Computed values

crystal, case, theory, remark, shortest Hf-O bond distance [Å], longest Hf–O bond length [Å], substrate–adsorbate bond distance d(Hf–N) [Å]
amorphous HfO2 with 6.7 OH per nm², "surface Hf atom (bonded to 6 O, and to N of the adsorbate; 3.2 Å below the adsorbate-free surface's top heavy atom) beside intact adsorbed SiH3(NEt2), coverage 0.84 per nm²", r2SCAN+rVV10, "one small patch, and a learned potential made the glass", 2.01, 2.26, 2.68